Simulation summary

r²SCAN gives the Na<sub>Zn</sub>-Li<sub>i</sub> complex in zincite (zinc oxide) (charge 0, atom: Na with 4 O at 2.13 to 2.26 Å and 1 Li at 2.41 Å, part of the defect) a ground-state partial charge on sodium from Bader analysis of 0.84 e.